Within DD-PBE0, substitutional N at the O site in a-InGaZnO with In:Ga:Zn = 2:1:2 (fourfold O site in the pristine host, with Ga at 1.82 Å and In at 2.17, 2.27 and 2.31 Å) (remark: a learned potential made the glass; not checked against measurements, and a related check on crystals missed; one site in one model) is found to have an E_CBM - E(+1/-1) of 1.49 eV and an E(+1/-1) - E_VBM of 1.66 eV.